Computed values

Formula; Space group; Method; CBM effective mass [m_0]
Ba2SrBi2; Cmc21; r²SCAN+rVV10; 0.37
Rb2CeTe3O12; R-3m, no. 166; r²SCAN; 1.60
C13H13ClN2O2; P2_1, no. 4; r²SCAN+rVV10; 4.80
PtP4F12; I-43m, no. 217; r²SCAN+rVV10; 4.00